compound & case & theory & remark & Sn 3d XPS chemical shift vs. Sn on the Si site (q = 0) [eV] \\
\hline
silicon & Sn-Zn pair (SnSi–ZnSi), charge -2, atom: Sn with 1 Zn at 2.52 Å and 3 Si at 2.54 Å, part of the defect & PBEsol ΔSCF on r2SCAN geometries & such values missed their lab check, which had only other elements; one k-point can split like atoms by about 0.3 eV & -1.08 \\